Computed values

Compound & Symmetry & Theory & Remark & Result & experiment \\
\hline
vacancy-ordered double perovskite cesium zirconium bromide & - & PBEsol & - & heat of formation -1.8 eV/atom & formation enthalpy -1665 kJ/mol (298 K) \\
MgNbPt2 & P4/mmm & HSEsol & doubtful & DOS within ~0.2 eV of E$_F$ 0.275 states/eV per atom; average electron speed at the Fermi level 8.110 10⁵ m/s & - \\